| crystal | space group | case | functional | electronic density of states near the Fermi level (within about 0.2 eV) [states/eV per atom] |
|---|---|---|---|---|
| V4CN3 | P3m1, No. 156 | P = 1.5 GPa | DFT (PBE) | 0.751 |